a-InZnO (In:Zn = 1:2), O atom (of a hydroxyl; neighbours Zn at 1.88 Å (which has 4 O), In at 2.13 Å (5 O); H at 1.016 Å; 1.02 Å from the defect) at interstitial H (charge +1; as a hydroxyl; nearest metals Zn at 2.3 Å, In at 2.7 Å, Zn at 2.8 Å, In at 2.9 Å and Zn at 3.0 Å)
functional: r²SCAN with a full core hole
remark: such values missed their lab check; a learned potential made the glass; includes a lasting rearrangement of the glass
shift in the O K-edge absorption threshold with respect to the same atom without the defect: 1.11 eV
shift in the center of gravity of the O K-edge absorption relative to the same atom without the defect: 0.76 eV

amorphous In-Ga-Zn oxide (In:Ga:Zn = 3:1:1), O atom (neighbours Ga at 1.86 Å (which has 4 O), Ga at 2.09 Å (4 O), In at 2.17 Å (6 O), In at 2.33 Å (6 O); 2.36 Å from the defect) at an O vacancy (charge 0; the missing O was bonded to 1 In and 2 Ga; nearest metals In at 1.5 Å, Ga at 1.6 Å, Ga at 2.4 Å, Zn at 2.7 Å and In at 3.4 Å)
functional: r²SCAN with a full core hole
remark: such values missed their lab check; a learned potential made the glass
shift in the O K-edge absorption threshold with respect to the same atom without the defect: -0.11 eV
shift in the center of gravity of the O K-edge absorption relative to the same atom without the defect: -0.31 eV

amorphous form of Ga₂O₃, O atom (neighbours Ga at 1.88 Å (which has 4 O), Ga at 1.90 Å (4 O), Ga at 1.94 Å (4 O); 2.56 Å from the defect) at an O vacancy (charge 0; the missing O was bonded to 3 Ga; nearest metals Ga at 1.4 Å, Ga at 1.8 Å, Ga at 2.2 Å, Ga at 2.8 Å and Ga at 3.0 Å)
functional: r²SCAN with half a core hole
remark: such values missed their lab check; a learned potential made the glass
shift in the O K-edge absorption threshold with respect to the same atom without the defect: -0.39 eV
shift in the center of gravity of the O K-edge absorption relative to the same atom without the defect: -0.24 eV

amorphous indium gallium zinc oxide with an atomic ratio of In:Ga:Zn = 1:4:1, O atom (of a hydroxyl; neighbours Ga at 1.97 Å (which has 4 O), Ga at 1.97 Å (5 O); H at 0.983 Å; 0.98 Å from the defect) at interstitial H (charge +1; as a hydroxyl; nearest metals Ga at 2.4 Å, Ga at 2.4 Å, Ga at 2.7 Å, In at 3.1 Å and Ga at 3.1 Å)
functional: LAK with a full core hole on r²SCAN geometries
remark: such values missed their lab check; a learned potential made the glass
shift in the O K-edge absorption threshold with respect to the same atom without the defect: 2.05 eV
shift in the center of gravity of the O K-edge absorption relative to the same atom without the defect: 1.00 eV

amorphous In-Ga-Zn oxide (In:Ga:Zn = 4:1:1), O atom (of a hydroxyl; neighbours Ga at 1.93 Å (which has 5 O), In at 2.25 Å (6 O); H at 0.971 Å; 0.97 Å from the defect) at interstitial H (charge +1; as a hydroxyl; nearest metals Ga at 2.3 Å, Ga at 2.6 Å, In at 2.7 Å, Zn at 3.2 Å and In at 3.2 Å)
functional: r²SCAN with half a core hole
remark: such values missed their lab check; a learned potential made the glass
shift in the O K-edge absorption threshold with respect to the same atom without the defect: 2.06 eV
shift in the center of gravity of the O K-edge absorption relative to the same atom without the defect: 1.59 eV

a-InGaO (In:Ga = 1:5), O atom (neighbours Ga at 1.88 Å (which has 5 O), Ga at 1.89 Å (5 O), Ga at 1.98 Å (4 O); 2.93 Å from the defect) at an O vacancy (charge 0; the missing O was bonded to 3 Ga; nearest metals Ga at 1.4 Å, Ga at 1.7 Å, Ga at 2.8 Å, Ga at 3.1 Å and Ga at 3.3 Å)
functional: r²SCAN with half a core hole
remark: such values missed their lab check; a learned potential made the glass; includes a lasting rearrangement of the glass
shift in the O K-edge absorption threshold with respect to the same atom without the defect: -1.07 eV
shift in the center of gravity of the O K-edge absorption relative to the same atom without the defect: -0.05 eV

a-InZnO (In:Zn = 5:1), O atom (neighbours In at 2.08 Å (which has 5 O), Zn at 2.11 Å (4 O), In at 2.20 Å (5 O), In at 2.36 Å (6 O); 2.85 Å from the defect) at an O vacancy (charge 0; the missing O was bonded to 2 In and 1 Zn; nearest metals Zn at 1.7 Å, In at 2.1 Å, In at 2.5 Å, Zn at 2.7 Å and In at 3.0 Å)
functional: r²SCAN with half a core hole
remark: such values missed their lab check; a learned potential made the glass; it may ionize in a larger cell
shift in the O K-edge absorption threshold with respect to the same atom without the defect: -0.27 eV
shift in the center of gravity of the O K-edge absorption relative to the same atom without the defect: -0.26 eV

a-InGaO (In:Ga = 2:1), O atom (of a hydroxyl; neighbours Ga at 1.98 Å (which has 5 O), Ga at 2.10 Å (5 O), In at 2.14 Å (6 O); H at 1.005 Å; 1.01 Å from the defect) at interstitial H (charge +1; as a hydroxyl; nearest metals Ga at 2.5 Å, Ga at 2.6 Å, In at 2.7 Å, In at 2.8 Å and In at 2.9 Å)
functional: r²SCAN with half a core hole
remark: such values missed their lab check; a learned potential made the glass
shift in the O K-edge absorption threshold with respect to the same atom without the defect: 1.74 eV
shift in the center of gravity of the O K-edge absorption relative to the same atom without the defect: 1.56 eV

a-InZnO (In:Zn = 1:5), O atom (neighbours Zn at 1.94 Å (which has 3 O), Zn at 2.00 Å (4 O), Zn at 2.00 Å (4 O), Zn at 2.09 Å (4 O); 2.35 Å from the defect) at an O vacancy (charge +2; the missing O was bonded to 4 Zn; nearest metals Zn at 2.0 Å, Zn at 2.4 Å, Zn at 2.4 Å, Zn at 2.5 Å and Zn at 3.2 Å)
functional: r²SCAN with half a core hole
remark: such values missed their lab check; a learned potential made the glass; includes a lasting rearrangement of the glass
shift in the O K-edge absorption threshold with respect to the same atom without the defect: -0.02 eV
shift in the center of gravity of the O K-edge absorption relative to the same atom without the defect: -0.38 eV

amorphous indium gallium zinc oxide with an atomic ratio of In:Ga:Zn = 1:3:2, O atom (neighbours Ga at 1.83 Å (which has 4 O), Ga at 1.89 Å (4 O), Zn at 2.18 Å (5 O), In at 2.50 Å (6 O); 3.86 Å from the defect) at an O vacancy (charge +2; the missing O was bonded to 3 Ga; nearest metals Ga at 1.9 Å, Ga at 2.1 Å, Ga at 2.4 Å, Ga at 3.3 Å and Ga at 3.3 Å)
functional: r²SCAN with a full core hole
remark: such values missed their lab check; a learned potential made the glass; includes a lasting rearrangement of the glass
shift in the O K-edge absorption threshold with respect to the same atom without the defect: -0.08 eV
shift in the center of gravity of the O K-edge absorption relative to the same atom without the defect: -0.45 eV

a-InGaZnO₄ cooled at a rate of 270 × 10¹² K/s, O atom (neighbours Ga at 2.01 Å (which has 5 O), In at 2.11 Å (5 O), In at 2.17 Å (6 O); 2.05 Å from the defect) at an O vacancy (charge +2; the missing O was bonded to 3 In and 1 Ga; nearest metals In at 2.0 Å, In at 2.2 Å, Ga at 2.8 Å, In at 2.8 Å and In at 3.5 Å)
functional: r²SCAN with a full core hole
remark: such values missed their lab check; a learned potential made the glass; the structure isn't a minimum in HSE06; includes a lasting rearrangement of the glass
shift in the O K-edge absorption threshold with respect to the same atom without the defect: -0.69 eV
shift in the center of gravity of the O K-edge absorption relative to the same atom without the defect: -0.16 eV

amorphous indium gallium zinc oxide with an atomic ratio of In:Ga:Zn = 3:2:1, O atom (neighbours Ga at 1.88 Å (which has 4 O), Ga at 2.01 Å (5 O), In at 2.13 Å (5 O), In at 2.45 Å (5 O); 3.39 Å from the defect) at an O vacancy (charge 0; the missing O was bonded to 1 In, 1 Ga and 2 Zn; nearest metals In at 1.7 Å, Zn at 1.9 Å, Zn at 2.2 Å, Ga at 2.6 Å and In at 3.6 Å)
functional: r²SCAN with a full core hole
remark: such values missed their lab check; a learned potential made the glass; includes a lasting rearrangement of the glass
shift in the O K-edge absorption threshold with respect to the same atom without the defect: -0.15 eV
shift in the center of gravity of the O K-edge absorption relative to the same atom without the defect: 0.19 eV

amorphous In-Ga-Zn oxide (In:Ga:Zn = 2:1:3), O atom (neighbours Ga at 1.87 Å (which has 4 O), Zn at 2.03 Å (4 O), In at 2.06 Å (3 O), Zn at 2.17 Å (4 O); 3.27 Å from the defect) at an O vacancy (charge +2; the missing O was bonded to 2 In and 2 Zn; nearest metals In at 2.4 Å, In at 2.4 Å, Zn at 2.6 Å, Zn at 3.4 Å and Zn at 3.5 Å)
functional: r²SCAN with half a core hole
remark: such values missed their lab check; a learned potential made the glass
shift in the O K-edge absorption threshold with respect to the same atom without the defect: -1.06 eV
shift in the center of gravity of the O K-edge absorption relative to the same atom without the defect: 0.05 eV

amorphous In-Ga-Zn oxide (In:Ga:Zn = 1:3:6), O atom (of a hydroxyl; neighbours Ga at 1.89 Å (which has 4 O), Zn at 2.10 Å (5 O), Zn at 2.21 Å (4 O); H at 0.977 Å; 0.98 Å from the defect) at interstitial H (charge +1; as a hydroxyl; nearest metals Zn at 2.3 Å, Ga at 2.5 Å, Ga at 2.6 Å, Zn at 2.7 Å and Ga at 3.1 Å)
functional: LAK with a full core hole on r²SCAN geometries
remark: such values missed their lab check; a learned potential made the glass
shift in the O K-edge absorption threshold with respect to the same atom without the defect: 2.10 eV
shift in the center of gravity of the O K-edge absorption relative to the same atom without the defect: 0.76 eV

a-InGaO (In:Ga = 1:1), O atom (neighbours Ga at 1.84 Å (which has 4 O), Ga at 1.86 Å (4 O), In at 2.16 Å (5 O); 3.61 Å from the defect) at an O vacancy (charge +2; the missing O was bonded to 1 In and 2 Ga; nearest metals Ga at 1.8 Å, In at 1.9 Å, Ga at 2.9 Å, Ga at 3.2 Å and In at 3.7 Å)
functional: LAK with a full core hole on r²SCAN geometries
remark: such values missed their lab check; a learned potential made the glass
shift in the O K-edge absorption threshold with respect to the same atom without the defect: 0.60 eV
shift in the center of gravity of the O K-edge absorption relative to the same atom without the defect: -0.15 eV

amorphous indium gallium zinc oxide with an atomic ratio of In:Ga:Zn = 2:3:1, O atom (of a hydroxyl; neighbours Ga at 1.96 Å (which has 5 O), Ga at 2.09 Å (5 O), In at 2.19 Å (6 O); H at 0.989 Å; 0.99 Å from the defect) at interstitial H (charge +1; as a hydroxyl; nearest metals Ga at 2.6 Å, Ga at 2.6 Å, In at 2.7 Å, Zn at 2.8 Å and Ga at 2.8 Å)
functional: r²SCAN with a full core hole
remark: such values missed their lab check; a learned potential made the glass; includes a lasting rearrangement of the glass
shift in the O K-edge absorption threshold with respect to the same atom without the defect: 2.11 eV
shift in the center of gravity of the O K-edge absorption relative to the same atom without the defect: 1.34 eV